First-principles data

Ba3RuTi2O9 in P4/mmm, no. 123 / LAK (remark: doubtful: it includes the strain energy of another functional's geometry) / heat of formation: -3.0 eV/atom
ordered ReTe1.5S0.5, two-dimensional (2D) nanosheet / DFT (PBEsol) / heat of formation: -0.1 eV/atom